Calculated properties

Compound	Space group	System	Method	Remark	Result
OH adsorbed on α-cristobalite SiO2(101) with 4.9 Si-H per nm²	-	coverage 0.61 per nm², intact	HSE06-D3//r2SCAN+rVV10	not checked against measurements; at best metastable, as a reacted form is lower in r2SCAN+rVV10	E_slab+ads − E_slab − E_ads,free -0.11 eV
the reaction HCOOH* → HCOO* + H* on Ru(0001) precovered with 2.9 CH2CHCH2 per nm²	-	1.02 nm² cell	harmonic transition-state theory on RPBE//rev-vdW-DF2	any barrier to entering the layer is left out	base-10 logarithm of the reaction probability per incident gas molecule at 300 °C, if not blocked by the layer -4.2
C diffusion along the Σ3 (111)[1-10] symmetric tilt grain boundary in fcc Ir	-	-	DFT (PBEsol)	the same calculation in r2SCAN missed its lab check	ΔE for moving the solute from its most stable bulk Ir site to the segregation site (negative = downhill) 0.01 eV
monoclinic zirconium oxide	P21/c, monoclinic	O self-interstitial, net magnetization 1 μB (q = -1), 0 μB (q = -2)	HISS	one charge is never the lowest (negative U); this method missed its lab check	(2-/-) CTL above the VBM 2.59 eV; (2-/-) CTL below the CBM 3.54 eV